## a-In-Zn-O (cation ratio In:Zn = 1:2), O atom (bonded to 3 In and 1 Zn at 2.06 to 2.20 Å), defect-free, melt-quenched sample 7
HSE06 on r2SCAN geometries results
remark: such values missed their lab check; a learned potential made the glass
C_Q (e²qQ/h) of ¹⁷O: -0.95 MHz